Computed values

Q: What does r2SCAN meta-GGA give for Rh$_{2}$NaH$_{7}$ [Cmmm]?
A: The V/N is 8.1 Å^3/atom.

Task: estimate the r2SCAN+rVV10 result for MnPbO$_{3}$ [Fd-3m].
Answer: formation enthalpy -1.66 eV per atom